Simulation summary

HSE06 ΔSCF on r2SCAN+rVV10 geometries run on InGaZnO₄ (amorphous, bare surface), Si atom (bonded to 3 Cl, and to O of the surface) of intact adsorbed SiHCl3, adsorption density 0.86 nm⁻² (remark: not checked against measurements; one small patch, and a learned potential made the glass; partly dissociated, with a bond stretched by over 18%; at best metastable, as a reacted form is lower) finished: Si 2p3/2 BE relative to that of Si coordinated to H and 3 Cl in SiHCl₃ vapor = -0.20 eV
ωB97X-D3(BJ) run on gaseous CoF(CO)2⁻, doublet, anion of: dicarbonylfluorocobalt finished: E_ZPE = 0.455 eV, lowest harmonic vibrational frequency = 82 cm-1, highest harmonic frequency = 2022 cm-1